Calculated properties

## ZrTe2 [C2/m]
HSE results
volume: 26.4 Å³/atom

## B2 RhIn, substitutional tin on the rhodium site, on 1 of 16 sublattice sites
BEEF-vdW results
near-Fermi-level density of states (DOS, window half-width ≈ 0.4 eV): 0.523 states/eV per atom

## double perovskite La₂CoPtO₆, (010)-oriented surface, t_film = 11.6 Å
HSE results
maximum local spin moment: 2.948 μ_B

## Mg₃Y₂Cu [P6₃/mmc, No. 194], (10-10)-oriented surface, t_film = 5.1 Å
HSE results
calculated bandgap energy: 0.00 eV

## Ni5Sn7 [I4mm], In substituting for Sn (site 3 of 3), 1 in 21
r²SCAN results
substitutional energy: -0.45 eV

## ZnIn₂SnO₆ [R3, No. 146], substitutional antimony on the tin site, on 1 of 7 sublattice sites
r2SCAN+rVV10 results
remark: doubtful: it includes the strain energy of another functional's geometry
substitutional energy: 1.54 eV

## InGa₅AlAs₇ [R3m, No. 160], neutral vacancy on the arsenic sublattice (site 5 of 7), supercell of 42 atoms
GGA-PBEsol results
remark: doubtful
calculated largest eigenvalue gap in the neighborhood of the Fermi level: 0.335 eV

## Al₂SiS [I-42d, No. 122], (110)-oriented surface, t_film = 7.8 Å
r²SCAN results
surface energy: 0.83 J/m^2

## Heusler Zr₂TiAl, (110)-oriented surface, t_film = 9.5 Å
GGA-PBEsol results
work function: 3.69 eV

## SrCu₃O₄ [Cmmm, No. 65]
PBEsol+DMFT results
largest lasting magnetic moment of any d shell in the paramagnetic regime: 0.453 μ_B
largest instantaneous d-shell magnetic moment: 0.906 μ_B

## D88 pentatitanium trisilicide, substitutional indium on the silicon site, on 1 of 12 sublattice sites
MS-B86bl results
remark: doubtful: it includes the strain energy of another functional's geometry
substitutional energy: 2.05 eV

## Ir3PtNi4Si8 [Pm]
OFR2 results
near-Fermi-level density of states (DOS, window half-width ≈ 0.4 eV): 0.249 states/eV per atom

## Ba4Ag3Ga [Pmm2], neutral Ag vacancy (site 1 of 3), 32-atom cell
r²SCAN results
near-Fermi-level density of states (DOS, window half-width ≈ 0.4 eV): 0.813 states/eV per atom

## ZrNiSi [P6₃mc, No. 186], (11-20)-oriented surface, t_film = 8.0 Å
r²SCAN results
work function: 4.07 eV

## Nb₃TiC₂Ge₂ [P3m1, No. 156], neutral titanium-on-niobium antisite (site 2 of 3), 32-atom simulation cell, with respect to the elemental phases
r²SCAN results
defect formation energy: -0.61 eV

## Ti₄Cu₃Ag₃ [Amm2, No. 38]
HISS results
remark: not the ground state
near-Fermi-level density of states (DOS, window half-width ≈ 0.4 eV): 0.373 states/eV per atom
spin polarisation of the electronic states near the Fermi level: -3.19 %
maximum local spin moment: 1.263 μ_B

## MnNi₂Zn [Fm-3m, No. 225], (110)-oriented surface, t_film = 8.0 Å
HISS results
calculated bandgap energy: 0.00 eV

## Fe₅Al₆ [C2/m, No. 12], substitutional manganese on the iron site (8-fold site), on 1 of 15 sublattice sites
PET-OMat-S (machine-learned potential) results
substitutional energy: 0.33 eV

## Y₄RuCu₂Zn [R-3m, No. 166], (11-20)-oriented surface, t_film = 12.2 Å
r²SCAN results
work function: 3.28 eV

## TiPtAu, (001)-cut slab, roughly 8 angstroms thick, using the ordered phase's crystallographic axes, outermost gold atoms replaced by silver
GGA-PBEsol results
work function: 4.63 eV

## SrO₃ [Aea2, No. 41], (100)-oriented surface, t_film = 14.7 Å
r2SCAN+D3(BJ) results
calculated Eg (direct): 2.850 eV

## Ca₄GeTeSe₄ [I4/m, No. 87]
GGA-PBEsol results
hole effective mass (harmonic mean over directions): 0.174 m_e
energy relative to the composition-weighted average of Ca₄GeSe₅ and Ca₄GeTe₅ in their I4 forms: 5.940 meV/atom

## YCuIn₅ [P4/mmm, No. 123]
AM05 results
near-Fermi-level density of states (DOS, window half-width ≈ 0.4 eV): 0.433 states/eV per atom

## Y₂IrNi [P2₁/m, No. 11], (100)-oriented surface, t_film = 10.4 Å
LDA results
near-Fermi-level density of states (DOS, window half-width ≈ 0.2 eV): 0.576 states/eV per atom